Compound  Case  Functional  Remark  Activation energy (E<sub>a</sub>) relative to the adsorbed reactant state [eV]  Activation energy of the reverse reaction from the separately adsorbed products [eV]  Transition-state destabilisation relative to the clean surface, both energies referenced to the gas (positive = less stable) [eV]
the reaction HCOOH* → CHOH* + O* on Ir(111) precovered with 2.9 PF3 per nm²  1.03 nm² cell  rev-vdW-DF2  this method missed its lab check on clean surfaces' barriers  0.98  0.74  0.06